Computed values

When rhombohedral BeCu₂Sr (space group R-3m) is calculated with linear response in r²SCAN, the electron-phonon coupling strength is 0.44.
When Na4CaPd (space group Cmcm) is calculated with r²SCAN, for the best-conducting or the mean polarisation, the first plasmon energy Ep (best-conducting or mean polarisation) is 6.80 eV.
We ran r2SCAN meta-GGA on cubic SrCsH₃ (space group Pm-3m) and found that its shear modulus of elasticity is 16 GPa and its E is 37 GPa.
We ran r²SCAN+rVV10 on tetragonal In₄S₅ (space group I4/m) and found that its shear modulus of elasticity is 34 GPa and its E is 87 GPa.